cubic Ca4NaB3N6 (No. 229) by rVV10 -> volume 14 Å³ per atom
tetragonal AlZnPdRh (No. 99), -1.5% uniaxial strain parallel to [110] by r2SCAN meta-GGA -> mean transverse strain 0.562 %
tetragonal Ga2ZnAuLa (No. 119), in the LaCuZnGa2 lattice by r2SCAN+D3(BJ)-ATM -> calculated band gap 0.0 eV
tetragonal ordered Ti0.5Zr0.5TaSi (No. 107) by r2SCAN meta-GGA -> lowest optical phonon at the zone centre (negative if imaginary) 135.1 cm⁻¹
rhombohedral GaYH6 (No. 166) by DFT-LDA -> formation energy -0.3 eV per atom
indium phosphide (InP), biaxially strained by -2.25% in the (110) plane, cell otherwise fixed by DFT (PBEsol) -> energy relative to the unstrained cell 13.45 meV/atom, mean in-plane stress, positive in tension -3.922 GPa
hexagonal pentacopper silicide (Cu5Si) (No. 189) by r2SCAN-L -> formation energy 0.0 eV per atom
Mg2Ir3Sb (P-3m1) by DFT (PBEsol) -> phonon-limited resistivity at 300 K 23 μΩ cm
tetragonal Sn4AgPd (No. 123) by MACE-MPA-0 (machine-learned potential) -> formation energy -0.2 eV per atom
Zr6PtIn (Pm-3) by r2SCAN meta-GGA -> phonon-limited resistivity at 300 K 92 μΩ cm
CuPO2 (I-42d), on the lattice of CuBO2 by HISS -> calculated band gap 0.0 eV
hexagonal nickel nitride (Ni3N) (No. 187), in the Mn3N lattice by DFT (PBEsol) -> lowest optical phonon at the zone centre (negative if imaginary) 121.5 cm⁻¹
hexagonal ordered Si0.5Ge0.5 (No. 187), ε_biax = -0.5% in the (0001) plane by DFT (PBEsol) -> energy relative to the unstrained cell 0.690 meV/atom, mean in-plane stress, positive in tension -1.034 GPa
monoclinic AgBrCl (No. 11), +1% uniaxial strain parallel to [010] by HSE06+D3(BJ) (remark: without LO-TO splitting) -> highest zone-center phonon 242 cm⁻¹
rhombohedral YLaSeS (No. 160) by MS2 -> density of states within about 0.2 eV of the Fermi level 0.433 states/eV per atom, mean Fermi velocity 4.998 10⁵ m/s
monoclinic ordered Na1.5Li0.5SrO2 (No. 8), ε_biax = +2% in the (100) plane by DFT (PBEsol) (remark: without LO-TO splitting) -> highest zone-center phonon 450 cm⁻¹